DFT results

Formula	Case	Method	Remark	Result
gas-phase reaction Al(CH3CH(CH2)CH3)2Br → Al(CH3CH(CH2)CH3)2 + Br	-	ωB97M(2)//PBE0-D3(BJ)	not checked against measurements	ΔrH(298 K) 449.8 kJ/mol
the reaction CH3C(O)O* → CH2C(O)O* + H* on Cu(111)	-	r²SCAN+rVV10//rev-vdW-DF2	the same calculation in rev-vdW-DF2 missed its lab check	energy barrier for the surface reaction from the adsorbed initial state 1.76 eV
gas-phase reaction Ti(N(CH3)2)4 + Si(NH2)4 → Ti(NHSi(NH2)3)(N(CH3)2)3 + HN(CH3)2	second reactant: a molecular model of an amino group; surface modeled: silicon nitride	transition-state theory with Eckart tunneling on PBE0-D3(BJ)//ωB97X-D3(BJ)	not checked against measurements; another of the model's groups binds in the highest saddle, which may lie too low	log₁₀ of the rate coefficient in cm³ molecule⁻¹ s⁻¹ at 100 °C in the high-pressure limit -21.9; log₁₀ of the rate coefficient in cm³ molecule⁻¹ s⁻¹ at 200 °C in the high-pressure limit -20.9; log₁₀ of the rate coefficient in cm³ molecule⁻¹ s⁻¹ at 300 °C in the high-pressure limit -20.1; log₁₀ of the rate coefficient in cm³ molecule⁻¹ s⁻¹ at 400 °C in the high-pressure limit -19.6
a-Si3N4 with an areal density of 4.3 per nm² for NH2 and 4.3 per nm² for NH	reaction N-H* + HfCp(NMe2)3 → N-Hf(C5H5)(NMe2)2* + HNMe2 (HfCp(NMe2)3 = (cyclopentadienyl)tris(dimethylamido)hafnium) at a full inhibitor layer of butylamine (bound by BuNH2 → C4H11N*; 1.7 per nm²), less one molecule per cell,, 1.16 nm² cell, gas at 10 Pa	transition-state theory on optB88-vdW//r²SCAN+rVV10	not checked against measurements; a spectator ligand has slipped on or left its metal; its edge-sharing tetrahedra may be unusually reactive; one patch of a glass that a learned potential made; the slab has a lower form; with estimated vibrations	log10 of the net turnover frequency in s⁻¹ at 150 °C, neglecting competing reactions -1.4; log10 of the net turnover frequency in s⁻¹ at 250 °C, neglecting competing reactions -1.2; log10 of the net turnover frequency in s⁻¹ at 350 °C, neglecting competing reactions -1.8
gas-phase dissociation NiF(dmap) → NiF + dmap	dmap: 1-dimethylamino-2-propoxo	B2GP-PLYP-D3(BJ)//ωB97X-D3(BJ)	not checked against measurements	D_0 4.39 eV
gas-phase reaction SiCl3(NHiPr) → SiCl3(NH2) + propene	-	r²SCAN-D4//PBE0-D3(BJ)	not checked against measurements	Δ‡H at 298 K (one step) 266.6 kJ/mol
gas-phase reaction TiCl3(StBu) → TiCl3 + StBu	-	a collision-limit estimate on CCSD(T)//PBE0-D3(BJ)	not checked against measurements	upper-limit estimate of log10(k∞ / s⁻¹) at T = 200 °C -11.3; upper-limit estimate of log10(k∞ / s⁻¹) at T = 300 °C -6.0; upper-limit estimate of log10(k∞ / s⁻¹) at T = 400 °C -2.3
bare TiN(100)	reaction [C4H7O]* + Mo(PhEt)2 → [C4H7O]Mo(PhEt)* + PhEt (Mo(PhEt)2 = bis(ethylbenzene)molybdenum) at a full inhibitor layer of butanal (bound by butanal → C4H7O* + ½ H2; 5.6 per nm²), 1.78 nm² cell	r²SCAN+rVV10	not checked against measurements; a higher saddle may lie on the way; from a constrained structure, not a true saddle; its electronic state is in doubt	energy barrier with respect to the adsorbed state 4.73 eV
corundum-type gallium(III) oxide	H_O, charge +1, no free-carrier scattering, 1e20 defects/cm³	r²SCAN + T-matrix and Boltzmann transport	this method missed its lab check on dopants that give free carriers; the defect's scattering is probably a little low	phonon thermal conductivity normal to the c-axis at 300 K 15.0 W m-1 K-1; phonon thermal conductivity parallel to the c-axis at T = 300 K 15.9 W m-1 K-1
2×1-reconstructed Si(100) with OH and H sharing each dimer and no alternation of the OH side along the row	reaction O-H* + O-AlCl2* → (O)2AlCl* + HCl (later ligand exchange; following O-H* + AlCl3 → O-AlCl2* + HCl; the grafted Al is bonded to one O and one OH of the surface), 1.18 nm² cell	transition-state theory on RPBE//r²SCAN+rVV10	r2SCAN+rVV10 missed its lab check on barriers; the products lie above the transition state	log10[k(100 °C)/s⁻¹] 0.8; log10[k(200 °C)/s⁻¹] 3.3; log10[k(300 °C)/s⁻¹] 5.0; log10[k(400 °C)/s⁻¹] 6.2
adsorbed CH3C(O)NCH on Rh(111)	-	rev-vdW-DF2	this method missed its lab check; some starts fell apart, so it may be short-lived	formation energy (gas-phase reference states: CH4, NH3, H2O, H2) 3.09 eV
HBr-adsorbed anatase TiO2(101) (5.2 HBr/nm², initially bare)	1.16 nm² cell	r²SCAN+rVV10	-	average Bader charge on added H atoms coordinated to 1 O 0.63 e; mean bonded H-O interatomic distance, added H attached to 1 O 0.967 Å
a-HfO2 with a surface OH coverage of 6.7 per nm²	MoCl5 adsorbed on a full inhibitor layer of ethanol (bound by EtOH + OH* → C2H5O* + H2O; 5.9 per nm²), less one molecule per cell,, 1.19 nm² cell	r²SCAN+rVV10	its electronic state is in doubt; one patch of a glass that a learned potential made; the adsorbed precursor has a lower state, perhaps behind a barrier	d(Cl_ads–Hf_surf), shortest 3.84 Å; vertical position of the precursor's Mo atom relative to the topmost non-hydrogen atom of the unperturbed layer, positive above -0.2 Å; Bader net charge of the adsorbate -0.21 e
dissociative electron attachment to gas-phase AsO2Cl yielding O⁻ and AsOCl	-	B2GP-PLYP-D3(BJ)//ωB97X-D3(BJ)	not checked against measurements	thermodynamic threshold (T = 0 K) 1.38 eV
F-terminated bixbyite In2O3(111) (3.4 F nm⁻²)	reaction In(hfac)2* + F* + Hhfac(g) → In(hfac)3* + HF(g) at a top In atom (originally bonded to 3 O and 3 F), 1.78 nm² cell	r²SCAN+rVV10	not checked against measurements; a state may be metastable	reaction energy for uptake of the ligand 1.02 eV
methylated amorphous SiO2 with 2.8 Si-CH3/nm² and 1.4 OH/nm² (model of SiOCH)	full inhibitor layer of hexamethyldisilazane (bound by SiMe3(NHSiMe3) + H* → SiC3H9* + SiC3H11N), 1.45 nm² cell, 0.7 molecules per nm²	r²SCAN+rVV10	another form might fill its gaps; one patch of a glass that a learned potential made; the slab may have a lower form	fraction of surface area covered by the molecules' vdW spheres 0.22; widest opening diameter 10.0 Å; mean h_top of the molecules, measured from the surface 3.5 Å
GaN (0001) face covered with adsorbed hydrogen	neutral Mg atom on Ga's site, H on three top atoms in four, 1.05 nm² cell	RPBE//r²SCAN+rVV10	r2SCAN+rVV10 missed its lab check; the polar slab has an unscreened field	segregation energy from the fifth atomic layer to the top atomic layer (a threefold site) (negative if favourable) -0.24 eV; segregation energy from the fifth to the third atomic layer (negative if favorable) -0.01 eV
beryllium–selenium neutral-atom pair in isolation	lowest electronic state found, classical scattering by the repulsive part of the potential, Be striking Se at rest, by laboratory energy	scalar-relativistic r²SCAN	not checked against measurements	nuclear contribution to the stopping cross section at 111 eV 41.7 eV Å²; nuclear contribution to the stopping cross section at 334 eV 64.8 eV Å²; nuclear contribution to the stopping cross section at 1114 eV 93.5 eV Å²; nuclear contribution to the stopping cross section at 3342 eV 107 eV Å²
Ni6/Ru(0001)	lowest form found, unreacted with the surface	r²SCAN+rVV10	this method missed its lab check; the program warned about an electronic state	energy cost of splitting off one atom as an isolated adatom 0.74 eV
the gas-phase dissociative ionization e⁻ + GaCl2(Me-amd) → GaCl2⁺ + Me-amd + 2 e⁻	Me-amd: N,N'-dimethylacetamidinato	PBE0-D3(BJ)//ωB97X-D3(BJ)	not checked against measurements	thermodynamic threshold (T = 0 K) 12.18 eV
V_O in amorphous In-Ga-Zn-O (In:Ga:Zn = 4:2:3 at. ratio)	168-atom sample no. 3	HSE06 + transition-state theory with r²SCAN prefactors	a learned potential made the glass; not checked against measurements; corrected for the glass's own relaxation	log10 diffusion coefficient (cm²/s) of the defect with charge +2 at T = 100 °C -22.8; log10 diffusion coefficient (cm²/s) of the defect with charge +2 at T = 200 °C -18.2; log10 diffusion coefficient (cm²/s) of the defect with charge +2 at T = 300 °C -15.1; log10 diffusion coefficient (cm²/s) of the defect with charge +2 at T = 400 °C -12.8
gas-phase ligand exchange Ta((CH3)3CN)(N(CH3)2)3 + AlH3 → TaH((CH3)3CN)(N(CH3)2)2 + AlH2(N(CH3)2)	-	ωB97X-D3(BJ)	-	S(TS) − ΣS(isolated starting reactants) at 298 K and 1 bar for step 2 of 2 on the singlet path -179.9 J/(mol K); zero-point energy contribution to the transition-state enthalpy relative to the separated reactants (singlet pathway, step 2 of 2) 15.8 kJ/mol
otherwise H-covered Si(001)-2×1	reaction SiHCl3(g) → SiHCl2* + Cl* (dissociative adsorption) at neighbouring atoms of two dimers in one row (bare Ge and bare Ge), 2.36 nm² cell	r²SCAN+rVV10	this method missed its lab check on barriers	activation energy with respect to the adsorbed reactant 0.30 eV; relative energy of the transition state (zero = separated reactants) -0.09 eV; Ea,rev 1.82 eV; max(Ej − Ei) over all states i and later states j of the reaction path 0.30 eV
gas-phase electron-impact dissociative ionization CF3Br + e⁻ → Br⁺ + CF3 + 2e⁻	-	B2GP-PLYP-D3(BJ)//ωB97X-D3(BJ)	this method's mean absolute error is over its lab check's limit	thermodynamic threshold (T = 0 K) 14.52 eV
H_i defect in amorphous In-Ga-Zn oxide, cation ratio In:Ga:Zn = 2:3:1	174-atom sample no. 5, Fermi level at the conduction band minimum, against ½H2	HSE06	a learned potential made the glass; not checked against measurements; includes a lasting rearrangement of the glass	formation energy of the charge -1 defect at its most stable site as an OH group with two electrons trapped alongside 0.35 eV
wurtzite Ga0.75Sc0.25N doped with 4.17% Lu on the cation sites	stress-free, one quasi-random Ga34Sc12Lu2N48 cell, single domain	LDA	not checked against measurements	elastic constant C11 292 GPa; elastic constant C12 146 GPa; elastic constant C13 126 GPa; elastic constant C33 247 GPa; elastic constant C44 76 GPa
gas-phase dissociative electron attachment e⁻ + Zn(dmae) → Zn + dmae⁻	dmae: 2-dimethylaminoethoxo	PBE0-D3(BJ)//ωB97X-D3(BJ)	not checked against measurements	thermodynamic threshold (T = 0 K) -0.03 eV
hydroxylated monoclinic ZrO2(-111), with 4.5 bridging OH per nm²	band of the O-H stretch of OH bonded to two Zr (the lower in wavenumber of 2 such; one mode per cell) at the reacting site after the step O-H* + MoO2Cl2 → O-MoO2Cl* + HCl, 1.3 nm² cell	rev-vdW-DF2	the product may have lower forms	mean bond distance of the stretching bonds 0.974 Å
a-Al2O3 with a surface OH coverage of 7.2 per nm²	diethyl disulfide adsorbed, 1.11 nm² cell	r²SCAN+rVV10	one patch of a glass that a learned potential made; the slab has a lower form	d(S_ads–Al_surf), shortest 2.57 Å; d(S_ads–H_surf), shortest 2.66 Å; Bader net charge of the adsorbate 0.03 e
Ti_2 cluster on the clean AlN(10-10) surface	lowest form found, unreacted with the surface	rev-vdW-DF2	the same calculation in r2SCAN+rVV10 missed its lab check; a much lower form may have been missed	average adatom–adatom binding energy per atom of the cluster, isolated-adatom reference (positive = attractive) -0.15 eV; energy cost of splitting off one atom as an isolated adatom -0.30 eV; E_form per atom (vs. bulk metal) 1.49 eV; Eb = (E_slab + n E_atom − E_cluster/slab)/n 3.89 eV
AsO(OH)2⁺ → OH⁺ + AsO(OH) (gas phase)	-	ωB97M-V//ωB97X-D3(BJ)	not checked against measurements	E_diss at 0 K 5.39 eV
gaseous NH2F⁻	doublet, in loosely held pieces, anion of: fluoroamine	ωB97X-D3(BJ)	-	harmonic normal-mode frequency no. 1 of 6 counted from the lowest 300 1/cm; harmonic normal-mode frequency no. 2 of 6 counted from the lowest 466 1/cm; harmonic normal-mode frequency no. 3 of 6 counted from the lowest 757 1/cm; harmonic normal-mode frequency no. 4 of 6 counted from the lowest 1607 1/cm; harmonic normal-mode frequency no. 5 of 6 counted from the lowest 2590 1/cm; harmonic normal-mode frequency no. 6 of 6 counted from the lowest 3404 1/cm